Calculations on rhombohedral LaAu4Zn2Al (space group No. 166) with DFT (r2SCAN) yield a unscreened plasma energy of free electrons of 5.57 eV, a least unscreened plasma energy over polarisations of 3.80 eV, a lowest plasmon of 11.84 eV, a plasmonic quality −ε1/ε2 at 633 nm of 0.49, a sunlight absorbed by an opaque piece of 30 % and a daylight through a 10 nm film of 23 %.
With DFT (r2SCAN), we obtain for cubic ZrFe4Pd (space group No. 216) a site moments (Zr) of -0.55 μB, a site moments (Fe) of 2.67 μB and a site moments (Pd) of 0.29 μB.
Calculations on La8As3NSe4 (space group R-3m) with r2SCAN+rVV10 yield a quadrupole coupling size (N) of 0.126 MHz and a highest NQR line (N) of 0.095 MHz.
Calculations on triclinic Ag2MnPuO6 (space group No. 2) with r2SCAN+U yield a nearest neighbours (Mn–O) of 1.91 Å, a nearest neighbours (Pu–O) of 1.93 Å and a nearest neighbours (Ag–O) of 2.29 Å.